Computed values

Task: estimate the PBEsol result for In$_4$AlN$_3$P$_2$ (R3m, #160).
Answer: DOS within ~0.4 eV of E$_F$ 0.096 states/eV per atom

Task: estimate the PBEsol result for the $\mathrm{V_{B}}^{0}$ defect in a sheet of BSe (calculated in a cell of 36 atoms) (remark: doubtful).
Answer: total spin magnetic moment of the cell 0.333 μ_B and highest spin magnetic moment among all atomic sites 0.043 μ_B

Task: estimate the r2SCAN result for Y$_6$As$_2$P$_3$Bi (C2, #5).
Answer: mass density 5.481 g/cm3, ⟨d$_{NN}$⟩ 2.848 Å, lattice parameter along the a axis 7.162 Å, lattice constant b 12.39 Å, cell parameter along the c axis 7.142 Å and β (conventional cell) 109.7 degrees

Task: estimate the rev-vdW-DF2 result for PtSSe (P-3m1).
Answer: DOS within ~0.4 eV of E$_F$ 0.238 states/eV per atom

Q: What does optB88-vdW give for the $\mathrm{Ag_{Mg}}$ defect in MgCd$_2$HgTe$_4$ (Pm, #6) (on 1 of 4 sublattice sites) (remark: doubtful: it includes the strain energy of another functional's geometry)?
A: The energy of substitution is 2.26 eV.

Task: estimate the DD-r2SCANH result for Cr substituting for Re in Cs3ReO4 (Imm2) (1 in 4).
Answer: calculated widest DOS gap near the Fermi level E$_F$ 3.566 eV, calculated gap between the highest occupied and lowest unoccupied levels 3.566 eV, total spin magnetic moment of the cell 1 μ_B and highest spin magnetic moment among all atomic sites 0.887 μ_B

Q: What does r2SCAN give for a (100) film of AuCu2In4 (about 11 Å thick (on the ordered crystal's own axes), with Sn for the outermost In)?
A: The work function is 4.43 eV.

Task: estimate the r2SCAN result for the (010) facet of ScHf$_2$Zr$_3$N$_6$ (C2/m, #12) (film thickness 14.4 Å).
Answer: ⟨d$_{NN}$⟩ 2.209 Å, distance between the top and bottom atomic planes of the slab 12.68 Å and min. internuclear distance 2.129 Å

Task: estimate the LDA result for SrNi$_2$Si (Pmmn, #59) (remark: doubtful: it includes the strain energy of another functional's geometry).
Answer: formation energy -0.54 eV per atom

Q: What does r2SCAN give for Zr2TiSi2 (P4/mbm)?
A: The DOS within ~0.4 eV of E$_F$ is 0.812 states/eV per atom and the ΔE$_{mix}$ vs. P4/mbm Ti$_3$Si$_2$ and P4/mbm Zr$_3$Si$_2$ is -5.857 meV/atom.

Q: What does PBEsol give for Zr$_2$AlSi$_2$ (C2/c, #15)?
A: The bulk modulus B$_0$ is 141 GPa.

Task: estimate the rVV10 result for Fe substituting for W (next to 1 S) in NbW3S4Te4 (Pm) (1 in 6).
Answer: DOS within ~0.4 eV of E$_F$ 0.376 states/eV per atom, spin polarization around the Fermi energy 1.03 %, total spin magnetic moment of the cell 0.771 μ_B and highest spin magnetic moment among all atomic sites 0.749 μ_B

Task: estimate the r2SCAN result for the $\mathrm{V_{S}}^{0}$ defect (next to 1 Cd and 3 Zn) in CdZn$_3$S$_3$Se (Amm2, #38) (32-atom supercell, referenced to the pure elements).
Answer: E$_{form}$ 3.00 eV

Task: estimate the PBEsol result for AgH$_3$NBr (P2$_1$/m, #11).
Answer: formation energy -0.44 eV per atom

Q: What does r2SCAN give for Ti$_6$PdSn (Pm-3, #200)?
A: The lattice parameter along the a axis is 5.131 Å.

Q: What does LDA give for CaIrNiP2 (I-4m2)?
A: The DOS within ~0.2 eV of E$_F$ is 0.636 states/eV per atom.

Task: estimate the HSEsol result for the (110) facet of TiNb$_4$Mo$_5$ (P4/mmm, #123) (film thickness 4.5 Å) (remark: doubtful: it includes the strain energy of another functional's geometry).
Answer: surface energy σ 2.97 J m⁻²

Q: What does MS0 give for a neutral Al vacancy (site 1 of 2) in Al2TaNbO8 (Cm) (36-atom cell, from the pure elements) (remark: doubtful: it includes the strain energy of another functional's geometry)?
A: The E$_{form}$ is 12.67 eV.

Task: estimate the HSE06 result for Ga substituting for Y in YAlN2 (Pna21) (1 in 8).
Answer: lattice parameter along the a axis 5.890 Å, lattice constant b 6.875 Å, cell parameter along the c axis 5.243 Å, avg. dopant–NN distance (4 neighbors) 2.027 Å and relative variation of the volume per atom -2.694 %

Task: estimate the OFR2 result for Pb3SSeTe (C2/m, #12).
Answer: calculated bandgap 0.52 eV

Task: estimate the r2SCAN+rVV10 result for a free-standing 2D crystal of Hf$_2$S$_3$Se (P-3m1, #164) (2 ML).
Answer: VBM depth below vacuum 6.40 eV

Task: estimate the OFR2 result for Ti$_2$AlSn (P4/mmm, #123).
Answer: DOS within ~0.4 eV of E$_F$ 0.725 states/eV per atom

Task: estimate the PET-MAD-S 1.6+D3(BJ) (machine-learned potential) result for KAg3Te2 (C2/m).
Answer: formation energy -0.45 eV per atom

Task: estimate the r2SCAN+rVV10 result for Ga substituting for Sn in NiAuSnSb (P3m1) (1 in 9).
Answer: energy of substitution -0.03 eV

Q: What does mTASK give for CsHg$_2$TlTe$_2$Se$_2$ (C2, #5) (remark: doubtful)?
A: The directionally averaged hole effective mass (harmonic mean) is 1.812 m_0.

Q: What does HSE06 give for GeSi$_2$C$_2$Sn (Pmm2, #25)?
A: The DOS within ~0.4 eV of E$_F$ is 0.133 states/eV per atom.

Q: What does PBEsol give for the (10-11) facet of LaV$_6$Sn$_6$ (P6/mmm, #191) (film thickness 8.4 Å)?
A: The work function is 4.48 eV.

Q: What does HSE06 give for Cu$_4$Ni$_2$InSn (Imma, #74)?
A: The calculated bandgap is 0.00 eV.

Task: estimate the MACE-MPA-0 (machine-learned potential) result for the $\mathrm{In_{Al}}^{0}$ defect in V$_4$InAlC$_2$ (P-6m2, #187) (32-atom supercell, referenced to the pure elements).
Answer: E$_{form}$ 0.79 eV

Q: What does PBEsol give for the (10-10) facet of Ca$_2$Ag (P-62m, #189) (film thickness 14.1 Å) (remark: doubtful)?
A: The DOS within ~0.2 eV of E$_F$ is 0.831 states/eV per atom.

Q: What does r2SCAN+D3(BJ) give for the $\mathrm{Sb_{Se}}$ defect (site 2 of 2) in ZrSe$_2$ (P6$_3$mc, #186) (on 1 of 16 sublattice sites) (remark: doubtful)?
A: The total spin magnetic moment of the cell is 0.446 μ_B and the highest spin magnetic moment among all atomic sites is 0.107 μ_B.

Q: What does rev-vdW-DF2 give for the $\mathrm{V_{Si}}^{0}$ defect (site 1 of 5) in Ge$_{10}$Si$_5$C (P1, #1) (32-atom supercell, referenced to the pure elements) (remark: doubtful: it includes the strain energy of another functional's geometry)?
A: The E$_{form}$ is 1.92 eV.